Computed values

r2SCAN predicts that FrAgCu2TeSe in #8 (1/1 SL) has a formation energy of -0.42 eV per atom.